Formula & Symmetry & System & Method & Remark & Result \\
\hline
LaZrTaN$_3$ & P2$_1$/m & P$_{\mathrm{N}}$ (4-fold site), 1-in-12 replacement & SevenNet-l3i5 (machine-learned potential) & - & substitution energy 1.46 eV \\
CaRh2GaGe & I4mm & (100) surface, 10.4 Å film & hybrid DFT (HSE06) & doubtful: it includes the strain energy of another functional's geometry & surface energy 1.55 J/m2 \\
BaAgInP$_2$ & C2/m & - & HSE12 & - & calculated smallest direct gap 1.026 eV; hole mass (harmonic mean over directions) 0.552 m_e \\
MnNi$_{14}$Sn & P4/mmm & neutral V$_{\mathrm{Ni}}$ (site 5 of 5), 32-atom host supercell, chemical potentials taken from the elemental phases & DFT (PBEsol) & - & defect formation energy 1.49 eV \\